First-principles data

[r2SCAN+rVV10] hydrogenated a-C containing 36 atom % H (C₉₆H₅₄ supercell), reaction C=C + HCl → C(Cl)-CH of one molecule with one C=C bond, at one 1.37 Å bond picked for a low product, with the attacked C bonded to 1 H and 2 C, and the double bond's other C to 3 C at angles of 108° and 127° to the bond, in the product (remark: the glass is a bond-switching model): Bader atomic charge Q of the attacked carbon centre = 0.09 e, Bader charge on the other C of the double bond = 0.00 e, Bader charge q of the Cl from the incoming molecule = -0.33 e, AIM charge on the hydrogen atom being transferred = 0.05 e